Computed values

We ran r²SCAN on Rh₂PdPt₃ intermetallic (space group P4/mmm) (remark: metallic, and in good metals electrons carry most of the heat) and found that its bulk modulus divided by modulus of rigidity is 2.59, its longitudinal sound velocity vL is 4.70 km s⁻¹, its transverse elastic wave velocity vt is 2.37 km s⁻¹, its vm is 2.66 km s⁻¹, its T_Debye is 323 K and its minimum lattice thermal conductivity is 0.87 W/m-K.